First-principles data

At the hybrid DFT (HSE06) level, a (11-20) slab of In5N2As2Sb [R3m] (film 6.0 angstroms in thickness) shows a calculated smallest valence-to-conduction band gap at the same k-point of 0.894 eV.
At the hybrid DFT (HSE06) level, a (010) slab of SmSeO3Cl [Pnma] (film 3.6 angstroms in thickness) shows an ionization potential of 7.8 eV.